DFT results

formula; system; theory; remark; surface segregation energy from the 9th to the 3rd atomic layer (between dimer rows), negative if favored [eV]
Si(001)-(2×1):H at −3.0% in-plane strain; neutral S atom on Si's site, 2.22 nm² cell; rev-vdW-DF2//r2SCAN+rVV10; "r2SCAN+rVV10 missed its lab check; a carrier lies partly on the slab's underside; includes a rearrangement of the surface; other bonds change too; the dopant has lost some of that site's bonds"; -0.10